First-principles data

DFT-PBE gives orthorhombic FePtNi (1 0 0) [Imm2] (4.0 Å film) a WF of 4.65 eV.